Computed values

r2SCAN meta-GGA run on RhSe2 (space group Pnma), r2SCAN structure, axes b < c < a (remark: it has a gap, or nearly one, in some functional, so may be no metal) finished: mean Fermi velocity = 1.74 ×10⁵ m/s
HSE06 hybrid DFT run on Bi2 Pd3 S2 (space group I2_13), relaxed using the r2SCAN functional finished: mean Fermi velocity = 7.89 ×10⁵ m/s
DFT (PBEsol) run on B2 ScCu, relaxed using the r2SCAN functional finished: mean Fermi velocity = 5.28 ×10⁵ m/s
r²SCAN with spin–orbit coupling run on Hf2Si (dihafnium silicide) (space group I4/mcm), relaxed using the r2SCAN functional finished: mean Fermi velocity = 5.22 ×10⁵ m/s
HSE06 hybrid DFT run on Al2 Ca1 Ga2 (space group I4/mmm), relaxed using the r2SCAN functional finished: mean Fermi velocity = 9.10 ×10⁵ m/s
DFT (PBEsol) run on Rh2Ga9 (space group Pc), r2SCAN structure, axes b < a < c finished: mean Fermi velocity = 5.26 ×10⁵ m/s
r2SCAN meta-GGA run on Os1 Ta1 Te4 (space group Pmn2_1), relaxed using the r2SCAN functional, a the shortest axis and c the longest (remark: without dispersion, so weakly bound layers or chains may lie too far apart) finished: mean Fermi velocity = 2.99 ×10⁵ m/s
r²SCAN with spin–orbit coupling run on As1 Co1 Hf1 (space group Pnma), structure optimized with r2SCAN, axes chosen so that c > a > b (remark: its Fermi surface is small, so slight doping could change this greatly) finished: mean Fermi velocity = 2.39 ×10⁵ m/s
HSE06 hybrid DFT run on Ca1 Ni2 Zn3 (space group P6/mmm), relaxed using the r2SCAN functional finished: mean Fermi velocity = 6.89 ×10⁵ m/s
r2SCAN meta-GGA run on Sc1 Zn2 (space group P6_3/mmc), relaxed using the r2SCAN functional finished: mean Fermi velocity = 3.17 ×10⁵ m/s
r2SCAN meta-GGA run on As2 Na1 Sn2 (space group R-3m), relaxed using the r2SCAN functional (remark: without dispersion, so weakly bound layers or chains may lie too far apart) finished: mean Fermi velocity = 5.11 ×10⁵ m/s
r2SCAN meta-GGA run on Ca3Ni4Ga4 (space group I-43m), r2SCAN structure finished: mean Fermi velocity = 3.96 ×10⁵ m/s
r2SCAN meta-GGA run on Au1 Cd1 Sr1 (space group Pnma), structure optimized with r2SCAN, axes chosen so that c > a > b finished: mean Fermi velocity = 6.17 ×10⁵ m/s
r2SCAN meta-GGA run on Cu1 Ge2 La1 (space group Cmcm), r2SCAN cell and atomic positions, with b > a > c finished: mean Fermi velocity = 6.80 ×10⁵ m/s
r²SCAN with spin–orbit coupling run on Lu2 Ni1 Sn6 (space group Cmmm), at the r2SCAN equilibrium geometry, lattice constants ordered a < c < b finished: mean Fermi velocity = 8.21 ×10⁵ m/s
LAK run on Ca1 Co1 Si1 (space group P4/nmm), relaxed using the r2SCAN functional (remark: without dispersion, so weakly bound layers or chains may lie too far apart) finished: mean Fermi velocity = 5.00 ×10⁵ m/s